Calculated properties

| formula | case | method | remark | result |
|---|---|---|---|---|
| Sn on Ta's site in amorphous Ta36Si14N50 | mean over sites | r²SCAN | a learned potential made the glass | Bader charge of Sn 1.16 e; Bader volume of Sn 14.8 Å³; magnetic moment of Sn 0.0 μB; distance from Sn to its nearest atom 2.15 Å |
| α-SnO | O-site vacancy (V_O), charge +2, atom: Sn with 3 O at 2.12 to 2.18 Å, 2.4 Å from the defect | r²SCAN | - | Bader charge of Sn (ground state) 1.26 e; change in the Bader charge of Sn (from the perfect crystal) -0.06 e |